[r2SCAN+rVV10] 5-layer stack of MoS2 in AbA BcB CbC BcB CbC stacking, stacking listed bottom to top, anions in uppercase (remark: not checked against measurements): E_CBM(K) − E_vac (top side) = -4.439 eV, layer-resolved CBM weight (layer 1, numbered bottom to top) = 100 %, layer-resolved CBM weight (layer 2, numbered bottom to top) = 0.00 %, layer-resolved CBM weight (layer 3, numbered bottom to top) = 0.00 %, layer-resolved CBM weight (layer 4, numbered bottom to top) = 0.00 %, layer-resolved CBM weight (layer 5, numbered bottom to top) = 0.00 %
[r2SCAN+rVV10] 5-layer stack of BN in Ab Ba Ab Ba Ab stacking, stacking listed bottom to top, anions in uppercase (remark: not checked against measurements): E_C(M) − E_vac,top = -1.226 eV, layer-resolved CBM weight (layer 1, numbered bottom to top) = 6 %, layer-resolved CBM weight (layer 2, numbered bottom to top) = 25 %, layer-resolved CBM weight (layer 3, numbered bottom to top) = 37 %, layer-resolved CBM weight (layer 4, numbered bottom to top) = 25 %, layer-resolved CBM weight (layer 5, numbered bottom to top) = 6 %
[r2SCAN+rVV10] 5-layer-thick WSe2 film stacked AbA-BaB-AcA-CbC-BcB, stacking listed bottom to top, anions in uppercase (remark: not checked against measurements): energy of the conduction band bottom at 0.53 of the Γ-to-K line with the top-side vacuum level set to zero = -3.888 eV, layer-resolved CBM weight (layer 1, numbered bottom to top) = 22 %, layer-resolved CBM weight (layer 2, numbered bottom to top) = 41 %, layer-resolved CBM weight (layer 3, numbered bottom to top) = 24 %, layer-resolved CBM weight (layer 4, numbered bottom to top) = 10 %, layer-resolved CBM weight (layer 5, numbered bottom to top) = 3 %
[rev-vdW-DF2 with spin-orbit coupling] a 5-layer stack of WS2 in AbA CaC AbA BaB AbA stacking, sites lettered from the bottom, anions in capitals (remark: not checked against measurements): energy of the conduction band bottom at 0.53 of the Γ-to-K line with the top-side vacuum level set to zero = -4.405 eV, layer-resolved CBM weight (layer 1, numbered bottom to top) = 14 %, layer-resolved CBM weight (layer 2, numbered bottom to top) = 44 %, layer-resolved CBM weight (layer 3, numbered bottom to top) = 30 %, layer-resolved CBM weight (layer 4, numbered bottom to top) = 8 %, layer-resolved CBM weight (layer 5, numbered bottom to top) = 4 %